Formula  Space group  Method  Result
Rb$_{3}$Fe$_{2}$S$_{4}$  Pnma  r²SCAN+rVV10  rms displacement of Rb along the a axis at 298 K 0.141 Å; root-mean-square displacement of rubidium atoms along b at 298 K 0.152 Å; Rb c-axis RMS displacement at 298 K 0.139 Å; rms displacement of Fe along the a axis at 298 K 0.113 Å; root-mean-square displacement of iron atoms along b at 298 K 0.106 Å; Fe c-axis RMS displacement at 298 K 0.115 Å
MgCr$_{2}$O$_{6}$  Amm2  r²SCAN+U  rms displacement of O along the a axis at 298 K 0.125 Å; root-mean-square displacement of oxygen atoms along b at 298 K 0.137 Å; O c-axis RMS displacement at 298 K 0.183 Å
Na$_{2}$MgSiO$_{4}$  Pna2$_{1}$  DFT-r2SCAN  rms displacement of Si along the a axis at 298 K 0.078 Å; root-mean-square displacement of silicon atoms along b at 298 K 0.079 Å; Si c-axis RMS displacement at 298 K 0.073 Å; rms displacement of O along the a axis at 298 K 0.106 Å; root-mean-square displacement of oxygen atoms along b at 298 K 0.112 Å; O c-axis RMS displacement at 298 K 0.093 Å
Ba2CrWO6  I4/mmm  r²SCAN+U  O c-axis RMS displacement at 298 K 0.099 Å; rms thermal displacement of O atoms normal to the c axis at 298 K 0.089 Å
K2Se3  Cmc21  r²SCAN+rVV10  rms displacement of K along the a axis at 298 K 0.164 Å; root-mean-square displacement of potassium atoms along b at 298 K 0.146 Å; K c-axis RMS displacement at 298 K 0.157 Å; rms displacement of Se along the a axis at 298 K 0.130 Å; root-mean-square displacement of selenium atoms along b at 298 K 0.145 Å; Se c-axis RMS displacement at 298 K 0.144 Å
K2ZrGe2O7  C2/c  DFT-r2SCAN  rms displacement of K along the a axis at 298 K 0.131 Å; root-mean-square displacement of potassium atoms along b at 298 K 0.105 Å; K c-axis RMS displacement at 298 K 0.148 Å; rms displacement of Zr along the a axis at 298 K 0.066 Å; root-mean-square displacement of zirconium atoms along b at 298 K 0.068 Å; Zr c-axis RMS displacement at 298 K 0.074 Å
Gd2SiO5  C2/c  DFT-r2SCAN  rms displacement of Gd along the a axis at 298 K 0.073 Å; root-mean-square displacement of gadolinium atoms along b at 298 K 0.077 Å; Gd c-axis RMS displacement at 298 K 0.068 Å; rms displacement of Si along the a axis at 298 K 0.066 Å; root-mean-square displacement of silicon atoms along b at 298 K 0.067 Å; Si c-axis RMS displacement at 298 K 0.073 Å
Be$_{2}$TeSe  I$\bar{4}$2d  DFT-r2SCAN  Be c-axis RMS displacement at 298 K 0.095 Å; rms thermal displacement of Be atoms normal to the c axis at 298 K 0.095 Å; Te c-axis RMS displacement at 298 K 0.077 Å; rms thermal displacement of Te atoms normal to the c axis at 298 K 0.077 Å; Se c-axis RMS displacement at 298 K 0.077 Å; rms thermal displacement of Se atoms normal to the c axis at 298 K 0.078 Å
Li$_{3}$UO$_{4}$  I4/mmm  r²SCAN+U  Li c-axis RMS displacement at 298 K 0.135 Å; rms thermal displacement of Li atoms normal to the c axis at 298 K 0.148 Å; U c-axis RMS displacement at 298 K 0.073 Å; rms thermal displacement of U atoms normal to the c axis at 298 K 0.055 Å; O c-axis RMS displacement at 298 K 0.086 Å; rms thermal displacement of O atoms normal to the c axis at 298 K 0.100 Å
YPtP  P$\bar{6}$m2  DFT-r2SCAN  Y c-axis RMS displacement at 298 K 0.076 Å; rms thermal displacement of Y atoms normal to the c axis at 298 K 0.082 Å; Pt c-axis RMS displacement at 298 K 0.092 Å; rms thermal displacement of Pt atoms normal to the c axis at 298 K 0.072 Å; P c-axis RMS displacement at 298 K 0.104 Å; rms thermal displacement of P atoms normal to the c axis at 298 K 0.071 Å
Sr$_{2}$PtInO$_{6}$  P2$_{1}$/c  DFT-r2SCAN  rms displacement of Sr along the a axis at 298 K 0.087 Å; root-mean-square displacement of strontium atoms along b at 298 K 0.089 Å; Sr c-axis RMS displacement at 298 K 0.085 Å; rms displacement of Pt along the a axis at 298 K 0.054 Å; root-mean-square displacement of platinum atoms along b at 298 K 0.055 Å; Pt c-axis RMS displacement at 298 K 0.053 Å
La2W3O12  C2/c  DFT-r2SCAN  rms displacement of La along the a axis at 298 K 0.080 Å; root-mean-square displacement of lanthanum atoms along b at 298 K 0.079 Å; La c-axis RMS displacement at 298 K 0.082 Å; rms displacement of W along the a axis at 298 K 0.081 Å; root-mean-square displacement of tungsten atoms along b at 298 K 0.082 Å; W c-axis RMS displacement at 298 K 0.086 Å
Rb$_{2}$NaMnO$_{4}$  P2$_{1}$/m  r²SCAN+U  rms displacement of Rb along the a axis at 298 K 0.160 Å; root-mean-square displacement of rubidium atoms along b at 298 K 0.147 Å; Rb c-axis RMS displacement at 298 K 0.124 Å; rms displacement of Na along the a axis at 298 K 0.120 Å; root-mean-square displacement of sodium atoms along b at 298 K 0.124 Å; Na c-axis RMS displacement at 298 K 0.119 Å
Ca$_{3}$Ga$_{5}$  Cmcm  DFT-r2SCAN  rms displacement of Ca along the a axis at 298 K 0.099 Å; root-mean-square displacement of calcium atoms along b at 298 K 0.098 Å; Ca c-axis RMS displacement at 298 K 0.100 Å; rms displacement of Ga along the a axis at 298 K 0.091 Å; root-mean-square displacement of gallium atoms along b at 298 K 0.096 Å; Ga c-axis RMS displacement at 298 K 0.095 Å
InAsO$_{4}$ (indium arsenate)  Pnma  DFT-r2SCAN  rms displacement of In along the a axis at 298 K 0.084 Å; root-mean-square displacement of indium atoms along b at 298 K 0.068 Å; In c-axis RMS displacement at 298 K 0.091 Å; rms displacement of As along the a axis at 298 K 0.066 Å; root-mean-square displacement of arsenic atoms along b at 298 K 0.074 Å; As c-axis RMS displacement at 298 K 0.072 Å
Sr$_{2}$GaGeN  P2$_{1}$/m  DFT-r2SCAN  rms displacement of Ge along the a axis at 298 K 0.091 Å; root-mean-square displacement of germanium atoms along b at 298 K 0.083 Å; Ge c-axis RMS displacement at 298 K 0.115 Å; rms displacement of N along the a axis at 298 K 0.086 Å; root-mean-square displacement of nitrogen atoms along b at 298 K 0.102 Å; N c-axis RMS displacement at 298 K 0.109 Å